Simulation summary

formula & space group & case & functional & remark & result \\
\hline
MnFeGe$_{2}$ & No. 123 & under biaxial strain of -0.75% in the (100) plane & N12 & - & total magnetic moment per atom 0.1 Bohr magnetons per atom \\
Na$_{2}$NiH$_{4}$ & No. 139 & - & r2SCAN & doubtful & G$_{VRH}$ 30.70 GPa; Young's modulus (Voigt–Reuss–Hill average) 74.61 GPa; elastic modulus C$_{11}$ 107.2 GPa; elastic modulus C$_{12}$ 22.58 GPa; ν (Hill average) 0.215; speed of sound (longitudinal, polycrystalline) 5.613 km s⁻¹ \\